First-principles data

Formula	System	Method	Remark	Energy relative to the polar Pca21 phase [meV per formula unit]
t-phase (P42/nmc) ZrO2 with Ce dopants on 6.25% of cation sites filling adjacent cation planes in turn, planes normal to c in the polar phase	Zr30Ce2O64 periodic cell, no epitaxial constraint, relaxed lattice	HSE06 on r2SCAN+rVV10 geometries	the same calculation in r2SCAN+rVV10 missed its lab check	20.1
Fe:HfO2 in the non-polar Pbcn phase, with Fe on 18.8% of cation sites and compensating V_O on 4.69% of O sites	stress-free, Hf26Fe6O61 SQS supercell, one configuration	PBEsol	not checked against measurements	35.1
non-polar orthorhombic (Pbcn) Hf0.75Zr0.25O2 with uncompensated vacancies on 1.56% of the O sites	stress-free, Hf24Zr8O63 SQS supercell, one configuration	r2SCAN	not checked against measurements	53.1
Co:HfO2 in the non-polar Pbcn phase, with Co on 6.25% of cation sites and compensating V_O on 3.12% of O sites	stress-free, Hf30Co2O62 SQS supercell, one configuration	r2SCAN+rVV10	not checked against measurements	94.9
(In, Nb) co-doped monoclinic HfO2 (P21/c) with 6.25% In and 6.25% Nb on the cation sites	stress-free, Hf28In2Nb2O64 SQS supercell, one configuration	PBEsol	not checked against measurements	-52.3
Y-doped tetragonal (P42/nmc) Hf0.5Zr0.5O2 with Y on 12.5% of cation sites and compensating vacancies on 3.12% of O sites	stress-free, Hf14Zr14Y4O62 SQS supercell, one configuration	PBEsol	the same calculation in r2SCAN+rVV10 missed its lab check	-16.3
Lu/Nb co-doped tetragonal HfO2 (P42/nmc) with 6.25% Lu and 6.25% Nb on the cation sites	stress-free, Hf28Lu2Nb2O64 SQS supercell, one configuration	r2SCAN+rVV10	this method missed its lab check	59.5
Ga/Nb-codoped HfO2 in the antipolar Pbca phase, 12.5 cation% Ga and 12.5 cation% Nb	stress-free, Hf24Ga4Nb4O64 SQS supercell, one configuration	r2SCAN+rVV10	not checked against measurements	10.0
P21/c-phase HfO2 with 6.25% of the cation sites taken by Nb and 3.12% of the anion sites taken by N	stress-free, Hf30Nb2O62N2 SQS supercell, one configuration	r2SCAN	not checked against measurements	-69.6
nonpolar Pbcn phase of HfO2 with 6.25% of the cations replaced by Al, 3.12% by Ti and 1.56% of the O atoms removed for charge neutrality	stress-free, Hf29Al2TiO63 SQS supercell, one configuration	PBEsol	not checked against measurements	44.1
non-polar orthorhombic (Pbcn) HfO2 with Ga on 12.5% of the cation sites and Ta on 12.5% of the cation sites	stress-free, one quasi-random Hf24Ga4Ta4O64 cell	PBEsol	not checked against measurements	3.4
ZrO2:Mn (3.12 cat%) in the monoclinic P21/c phase with compensating V_O on 1.56% of sites	stress-free, Zr31MnO63 SQS supercell, one configuration	LDA	not checked against measurements	-34.9
orthorhombic antipolar ZrO2 (space group No. 61, Pbca) containing manganese on 6.25% of its cation sites and charge-balancing oxygen vacancies on 3.12% of its O sites	stress-free, Zr30Mn2O62 SQS supercell, one configuration	HSE06 on r2SCAN+rVV10 geometries	not checked against measurements	-6.0
antipolar orthorhombic (Pbca) ZrO2 with Y on 12.5% of the cation sites and compensating vacancies on 3.12% of the O sites, with the dopants filling adjacent cation planes in turn, normal to the polar phase's b axis	Zr28Y4O62 periodic cell, no epitaxial constraint, relaxed lattice	HSE06 on r2SCAN+rVV10 geometries	not checked against measurements; the polar phase is strongly distorted	3.5
t-phase (P42/nmc) ZrO2 with Ce dopants on 12.5% of cation sites filling adjacent cation planes in turn, planes normal to c in the polar phase	Zr28Ce4O64 periodic cell, no epitaxial constraint, relaxed lattice	PBEsol	the same calculation in r2SCAN+rVV10 missed its lab check	-1.4
tetragonal P42/nmc ZrO2 with Ce substituting 12.5% of the cations	stress-free, Zr28Ce4O64 SQS supercell, one configuration	HSE06 on r2SCAN+rVV10 geometries	the same calculation in r2SCAN+rVV10 missed its lab check	14.8
non-polar orthorhombic (Pbcn) Hf0.5Zr0.5O2 with Al on 12.5% of the cation sites and F on 6.25% of the anion sites	stress-free, one quasi-random Hf14Zr14Al4O60F4 cell	r2SCAN	not checked against measurements; a more distorted form of the stress-free polar phase is lower	-15.3
monoclinic Hf0.5Zr0.5O2, space group P21/c, with Te substituted on 6.25% of the cation sublattice	stress-free, Hf15Zr15Te2O64 SQS supercell, one configuration	LDA	not checked against measurements	-44.3
(Gd, Ta) co-doped monoclinic Hf0.5Zr0.5O2 (P21/c) with 3.12% Gd and 3.12% Ta on the cation sites	stress-free, Hf15Zr15GdTaO64 SQS supercell, one configuration	HSE06 on r2SCAN+rVV10 geometries	not checked against measurements	-60.0
P21/c-phase HfO2 with 6.25% of cation sites La, 6.25% of cation sites Al and 3.12% of O sites vacant to compensate charge	stress-free, Hf28La2Al2O62 SQS supercell, one configuration	HSE06 on r2SCAN+rVV10 geometries	not checked against measurements; the polar phase is strongly distorted	-39.2
monoclinic (P21/c) ZrO2 with Sc on 6.25% of the cation sites and Ta on 6.25% of the cation sites	stress-free, one quasi-random Zr28Sc2Ta2O64 cell	LDA	not checked against measurements	-41.0
antipolar orthorhombic (Pbca) Hf0.5Zr0.5O2 with Al on 12.5% of the cation sites and Nb on 12.5% of the cation sites	stress-free, one quasi-random Hf12Zr12Al4Nb4O64 cell	LDA	not checked against measurements	12.5
tetragonal (P42/nmc) ZrO2 co-doped with La on 12.5% and Ge on 6.25% of the cation sites, with compensating vacancies on 3.12% of the O sites	stress-free, Zr26La4Ge2O62 SQS supercell, one configuration	PBEsol	the same calculation in r2SCAN+rVV10 missed its lab check; the polar phase is strongly distorted; a more distorted form of the stress-free polar phase is lower; the tetragonal cell is distorted, and is tetragonal only on average	-57.2
P21/c-phase ZrO2 with 3.12% of cation sites Al, 3.12% of cation sites Gd and 1.56% of O sites vacant to compensate charge	stress-free, Zr30AlGdO63 SQS supercell, one configuration	r2SCAN	not checked against measurements	-43.6